Q: What does rev-vdW-DF2 give for the surface reaction cyclo[C(CHCH2)CHCHCHCHCH](ads) → cyclo[C(CHCH)CHCHCHCHCH](ads) + H(ads) on Mo(111) (remark: this method missed its lab check)?
A: The activation barrier from the adsorbed reactant is 0.79 eV and the energy of the transition state relative to the gas-phase reactant is -2.37 eV.

Task: estimate the optB88-vdW//rev-vdW-DF2 result for the reaction Ta((CH3)3CN)(N(CH3)2)* → Ta(N(CH3)2)* + (CH3)3CN* on N-terminated ε-TaN(10-11) (remark: the same calculation in rev-vdW-DF2 missed its lab check; the saddle has no imaginary mode on a rigid slab).
Answer: activation barrier from the adsorbed reactant 1.03 eV

Task: estimate the optB88-vdW//rev-vdW-DF2 result for the surface reaction SiH2Cl2* → SiH2Cl* + Cl* on the Ni-terminated δ-Ni2Si(100) surface (axes b < a < c) (remark: the same calculation in rev-vdW-DF2 missed its lab check; it probably has a faster way to split).
Answer: activation barrier from the adsorbed reactant 0.60 eV and energy of the transition state relative to the gas-phase reactant -1.13 eV

Task: estimate the optB88-vdW//rev-vdW-DF2 result for the reaction SiHOCH3* → CH3O* + SiH* on Si-terminated TaSi2(10-12) (remark: the same calculation in rev-vdW-DF2 missed its lab check; the surface itself rearranges).
Answer: activation barrier from the adsorbed reactant 0.21 eV

Task: estimate the r2SCAN+rVV10//rev-vdW-DF2 result for the loss of one H atom from adsorbed HN(CH3)2 to the Cu(111) surface, leaving CH3NHCH2* and H* (remark: the same calculation in rev-vdW-DF2 missed its lab check).
Answer: activation barrier from the adsorbed reactant 1.39 eV and energy of the transition state relative to the gas-phase reactant 0.32 eV

Q: What does rev-vdW-DF2 give for the elementary step CH3CH* + * → CH2CH* + H* on Mo5Si3(110) with Si termination (remark: this method missed its lab check)?
A: The activation barrier from the adsorbed reactant is 0.89 eV.

Task: estimate the RPBE//rev-vdW-DF2 result for dissociation of adsorbed Ru(cyclo[CCHCHCHCH])(CH3)(CO)2 into Ru(CH3)(CO)2* and cyclo[CCHCHCHCH]* on Ru(0001).
Answer: activation barrier from the adsorbed reactant 1.03 eV

Q: What does RPBE//rev-vdW-DF2 give for the dissociation of adsorbed MoF6 into adsorbed MoF5 and F on Mo/N-terminated β-Mo2N(001) (remark: the barrier may be too low, as DFT didn't follow the whole path)?
A: The activation barrier from the adsorbed reactant is 0.43 eV and the energy of the transition state relative to the gas-phase reactant is -2.15 eV.

Task: estimate the RPBE//rev-vdW-DF2 result for the reaction SiCl3OCH(CH2N(CH3)2)(CH3)* → dmap* + SiCl3* on Si-terminated NiSi2(111) (dmap: 1-dimethylamino-2-propoxide) (remark: a lower path, on which other bonds change too, may exist; only an estimate, as no saddle converged; the reactant is unbound in this method, so this means little).
Answer: activation barrier from the adsorbed reactant 2.16 eV

Task: estimate the optB88-vdW//rev-vdW-DF2 result for the elementary step *SiI → *I + *Si on the Si-terminated tetragonal WSi2(112) surface (remark: the same calculation in rev-vdW-DF2 missed its lab check).
Answer: activation barrier from the adsorbed reactant 0.06 eV

Q: What does RPBE//rev-vdW-DF2 give for CH3CH(CH3)NCHCHNC(CH2)CH3(ads) → CH3CH(CH3)NCHCHNC(CH)CH3(ads) + H(ads) on NiAl(110) with mixed Al/Ni termination?
A: The activation barrier from the adsorbed reactant is 0.61 eV and the energy of the transition state relative to the gas-phase reactant is 0.58 eV.

Task: estimate the r2SCAN+rVV10//rev-vdW-DF2 result for C2H5* dissociation to CH3* + CH2* on CoSi2(111)-Si (remark: the same calculation in rev-vdW-DF2 missed its lab check).
Answer: activation barrier from the adsorbed reactant 1.71 eV

Task: estimate the optB88-vdW//rev-vdW-DF2 result for CH3NCCH(ads) → CH2NCCH(ads) + H(ads) on CoAl(110) with mixed Al/Co termination (remark: the same calculation in rev-vdW-DF2 missed its lab check).
Answer: activation barrier from the adsorbed reactant 0.77 eV

Q: What does rev-vdW-DF2 give for the reaction NHN* → NH* + N* on Ir(111) (remark: this method missed its lab check)?
A: The activation barrier from the adsorbed reactant is 1.20 eV.

Q: What does r2SCAN+rVV10//rev-vdW-DF2 give for the elementary step CH3I* + * → CH3* + I* on Mo3Si(110) with Si termination (remark: the same calculation in rev-vdW-DF2 missed its lab check)?
A: The activation barrier from the adsorbed reactant is 0.85 eV and the energy of the transition state relative to the gas-phase reactant is 0.04 eV.

Task: estimate the r2SCAN+rVV10//rev-vdW-DF2 result for the reaction CNC* → CN* + C* on Ni(111) (remark: the same calculation in rev-vdW-DF2 missed its lab check).
Answer: activation barrier from the adsorbed reactant 0.59 eV